Simulation summary

HSE predicts that WRu [Pmma] has a lowest optical phonon at the zone centre (negative if imaginary) of -59.63 cm⁻¹. r²SCAN gives Sr3PdAs4 [No. 71] ((001) plane strained biaxially by +2.4%) a lowest optical phonon at the zone centre (negative if imaginary) of 47.95 cm⁻¹. AM05 predicts that Cu3Au-type MnPt3 has a lowest optical phonon at the zone centre (negative if imaginary) of 127.4 cm⁻¹. GGA-PBEsol predicts that Ga6PAs3Sb2 [P3m1] has a lowest optical phonon at the zone centre (negative if imaginary) of 32.95 cm⁻¹, a mean lattice thermal conductivity at 300 K of 16.32 W/(m K), a lattice thermal conductivity across the c axis at 300 K of 19.20 W/(m K) and a mean lattice thermal conductivity at 300 K with a single isotope of each element of 16.61 W/(m K). PET-OMAD-S (machine-learned potential) predicts that AlLaAgIn [No. 216] has a lowest optical phonon at the zone centre (negative if imaginary) of 83.03 cm⁻¹. HSE gives Mg5ZnS2Te4 [P3m1] (+2.4% biaxial strain in the (0001) plane) a lowest optical phonon at the zone centre (negative if imaginary) of 26.15 cm⁻¹. PET-MAD-S 1.6 (machine-learned potential) gives PbGe7 [No. 156] (remark: metallic, and in good metals electrons carry most of the heat; the lattice part leaves out scattering by electrons, so may be too high) a lowest optical phonon at the zone centre (negative if imaginary) of 33.94 cm⁻¹, a mean lattice thermal conductivity at 300 K of 12.02 W/(m K), a lattice thermal conductivity across the c axis at 300 K of 14.74 W/(m K), a lattice thermal conductivity along the c axis at 300 K of 6.595 W/(m K) and a mean lattice thermal conductivity at 300 K with a single isotope of each element of 12.87 W/(m K). SevenNet-0 (machine-learned potential) gives Au2POF5 [No. 44] (in the Ag2POF5 lattice) a lowest optical phonon at the zone centre (negative if imaginary) of -111.8 cm⁻¹.